Within rigid-ion Morse (force field), ordered Mg<sub>0.25</sub>Zn<sub>0.75</sub>O (R3m, rhombohedral) (-1% strain applied along the [1-100] axis) is found to have a strain energy of 0.339 meV atom⁻¹ and a σ (uniaxial, tension positive) of -0.900 GPa. SnGeSi4O12 (C2) (-0.8% biaxial strain in the (001) plane) was studied in RPBE (remark: doubtful: it includes the strain energy of another functional's geometry), where its strain energy equals 1.454 meV atom⁻¹. ordered Hf<sub>0.25</sub>Zr<sub>0.25</sub>Ti<sub>0.5</sub>O<sub>2</sub> (C222, orthorhombic) (+3% strain applied along the [010] axis) was studied in r²SCAN, where its strain energy equals 4.597 meV atom⁻¹ and its σ (uniaxial, tension positive) equals 3.988 GPa. Within PET-MAD-S 1.6 (machine-learned potential), ordered Ta<sub>0.5</sub>Nb<sub>0.5</sub>C (P-6, hexagonal) (-1.2% (0001) biaxial strain) is found to have a strain energy of 6.621 meV atom⁻¹ and an average of the two in-plane principal stresses (tension taken as positive) of -7.194 GPa. Within rigid-ion Morse (force field), α-lithium aluminate (R-3m, rhombohedral) (-1% (0001) biaxial strain) is found to have a strain energy of 2.663 meV atom⁻¹ and an average of the two in-plane principal stresses (tension taken as positive) of -5.464 GPa. ordered Mg<sub>0.5</sub>Zn<sub>0.5</sub>GeO<sub>3</sub> (R3, rhombohedral) (+1.6% uniaxial deformation along [0001], cell otherwise fixed) was studied in rigid-ion Morse (force field), where its strain energy equals 2.410 meV atom⁻¹ and its σ (uniaxial, tension positive) equals 4.761 GPa. Within MACE-MPA-0+D3(BJ) (machine-learned potential), Mg<sub>2</sub>ZnCl<sub>6</sub> (C2/m, monoclinic) (+2% biaxial strain parallel to (001), zero out-of-plane strain) is found to have a strain energy of 5.404 meV atom⁻¹ and an average of the two in-plane principal stresses (tension taken as positive) of 1.907 GPa. PdAuSn<sub>8</sub> (C222, orthorhombic) (+2% biaxial strain parallel to (001), zero out-of-plane strain) was studied in PBE (remark: doubtful), where its strain energy equals 6.565 meV atom⁻¹. TaNbC (P-3m1, trigonal) (+0.75% (11-20) biaxial strain) was studied in PBE, where its strain energy equals 2.366 meV atom⁻¹ and its average of the two in-plane principal stresses (tension taken as positive) equals 3.495 GPa. Within PET-OMAD-S (machine-learned potential), a 2D form of ordered Hf<sub>0.5</sub>Zr<sub>0.5</sub>Se<sub>0.75</sub>S<sub>1.25</sub> (-1.5% in-plane biaxial strain) is found to have a strain energy of 4.402 meV atom⁻¹ and a mean in-plane stress (σ<sub>xx</sub> + σ<sub>yy</sub>)/2 (negative in compression) of -1.253 N/m. MgCuPCl (Pmm2) (-0.75% uniaxial strain along [100]) was studied in SevenNet-0 (machine-learned potential), where its strain energy equals 0.096 meV atom⁻¹ and its σ (uniaxial, tension positive) equals -0.201 GPa. HfWC2 (R-3m) (+1.2% biaxial strain in the (11-20) plane) was studied in PET-MAD-S 1.6 (machine-learned potential), where its strain energy equals 5.053 meV atom⁻¹ and its average of the two in-plane principal stresses (tension taken as positive) equals 5.825 GPa. lanthanum copper oxysulfide (LaCuOS) (P4/nmm, tetragonal) (+1.5% strain applied along the [110] axis) was studied in PET-MAD-S 1.6 (machine-learned potential), where its strain energy equals 1.336 meV atom⁻¹ and its σ (uniaxial, tension positive) equals 1.681 GPa. Within PBEsol, bismuth phosphate (BiPO<sub>4</sub>) (Cmcm, orthorhombic) (+2.25% (010) biaxial strain) is found to have a strain energy of 7.646 meV atom⁻¹ and an average of the two in-plane principal stresses (tension taken as positive) of 4.042 GPa. Ga<sub>2</sub>NAs (P-4m2, tetragonal) (+2.25% [001]/[110] shear strain) was studied in PET-OMat-S (machine-learned potential), where its strain energy equals 1.439 meV atom⁻¹ and its shearing stress equals 1.288 GPa. Within r²SCAN, BiAlO3 (R3m) (-1.2% biaxial strain in the (0001) plane) is found to have a strain energy of 4.418 meV atom⁻¹ and an average of the two in-plane principal stresses (tension taken as positive) of -5.000 GPa. Nb4S5Se3 (P3m1) (+2% biaxial strain in the (0001) plane) was studied in r2SCAN+D3(BJ), where its strain energy equals 11.15 meV atom⁻¹ and its average of the two in-plane principal stresses (tension taken as positive) equals 4.281 GPa. ordered In<sub>0.75</sub>Ga<sub>0.25</sub>Te (P3m1, trigonal) (+1% (0001) biaxial strain) was studied in PBE+D3(BJ), where its strain energy equals 1.224 meV atom⁻¹ and its average of the two in-plane principal stresses (tension taken as positive) equals 0.542 GPa. Within rigid-ion Morse (force field), Sr<sub>3</sub>ZrTi<sub>2</sub>O<sub>9</sub> (P4/mmm, tetragonal) (+2.4% biaxial strain parallel to (001), zero out-of-plane strain) is found to have a strain energy of 17.37 meV atom⁻¹ and an average of the two in-plane principal stresses (tension taken as positive) of 8.358 GPa. Within MACE-MPA-0 (machine-learned potential), WMo<sub>2</sub> (Fmmm, orthorhombic) (+2% uniaxial deformation along [010], cell otherwise fixed) is found to have a strain energy of 9.065 meV atom⁻¹ and a σ (uniaxial, tension positive) of 8.880 GPa. Within MACE-MPA-0 (machine-learned potential), SrPbHfTiO6 (I-4) (-1% biaxial strain in the (100) plane) is found to have a strain energy of 2.626 meV atom⁻¹ and an average of the two in-plane principal stresses (tension taken as positive) of -3.244 GPa. ε-iron monosilicide (+1.6% strain applied along the [111] axis) was studied in r²SCAN, where its strain energy equals 3.502 meV atom⁻¹ and its σ (uniaxial, tension positive) equals 6.617 GPa. high-temperature clinoenstatite (magnesium metasilicate) (+0.5% strain applied along the [100] axis) was studied in rigid-ion Morse (force field), where its strain energy equals 0.107 meV atom⁻¹ and its σ (uniaxial, tension positive) equals 0.610 GPa. Ag<sub>2</sub>MnSnS<sub>4</sub> (I-42m, tetragonal) (-2% (001) biaxial strain) was studied in MACE-MPA-0 (machine-learned potential), where its strain energy equals 2.507 meV atom⁻¹ and its average of the two in-plane principal stresses (tension taken as positive) equals -0.855 GPa. Within EAM (force field), FePt<sub>2</sub>Ni<sub>9</sub> (Cmmm, orthorhombic) (+1.5% (001) biaxial strain) is found to have a strain energy of 2.688 meV atom⁻¹ and an average of the two in-plane principal stresses (tension taken as positive) of 2.436 GPa. Within PBE+D3(BJ), ordered HfS<sub>0.5</sub>SeTe<sub>0.5</sub> (Cm, monoclinic) (+1.2% strain applied along the [001] axis) is found to have a strain energy of 0.955 meV atom⁻¹ and a σ (uniaxial, tension positive) of 1.171 GPa. Within PBE+D3(BJ), ordered BiSbSe<sub>1.5</sub>Te<sub>1.5</sub> (Pm, monoclinic) (+4.5% [100]/[010] shear strain) is found to have a strain energy of 5.614 meV atom⁻¹ and a shearing stress of 1.338 GPa. Within PET-MAD-S 1.6 (machine-learned potential), HfSnO<sub>4</sub> (Cmmm, orthorhombic) (+1% strain applied along the [100] axis) is found to have a strain energy of 1.286 meV atom⁻¹ and a σ (uniaxial, tension positive) of 3.364 GPa. Within GFN1-xTB (tight binding), ordered W<sub>0.25</sub>Mo<sub>0.75</sub>S<sub>2</sub> (Cm, monoclinic) (+1.5% strain applied along the [001] axis) (remark: doubtful: it relaxed to a cell whose proportions differ from the given one's by over 8%) is found to have a strain energy of 1.792 meV atom⁻¹ and a σ (uniaxial, tension positive) of 2.163 GPa. Within PET-MAD-S 1.6 (machine-learned potential), rock salt silver fluoride (+2.4% strain applied along the [001] axis) is found to have a strain energy of 1.300 meV atom⁻¹ and a σ (uniaxial, tension positive) of 1.076 GPa. fluorite CdF2 (Fm-3m) (+2.4% biaxial strain in the (111) plane) was studied in LDA, where its strain energy equals 4.836 meV atom⁻¹ and its average of the two in-plane principal stresses (tension taken as positive) equals 2.707 GPa. Within RPBE+D4, wurtzite AlN (P63mc) (+3.6% shear strain between [0001] and [1-100]) is found to have a strain energy of 4.648 meV atom⁻¹ and a shearing stress of 4.018 GPa.